{"formula": "CuTl2P", "sg": "R3m", "xc": "the bands' velocities (r2SCAN, with PBEsol's spin-orbit correction)", "ω_p (r2SCAN + SOC correction, if any) [eV]": 3.08}
{"formula": "NbSiSb", "sg": "P4/nmm", "xc": "the bands' velocities (r2SCAN, with PBEsol's spin-orbit correction)", "ω_p (r2SCAN + SOC correction, if any) [eV]": 2.19}
{"formula": "LuZr2N3", "sg": "Immm", "xc": "the bands' velocities (r2SCAN, with PBEsol's spin-orbit correction)", "ω_p (r2SCAN + SOC correction, if any) [eV]": 6.85}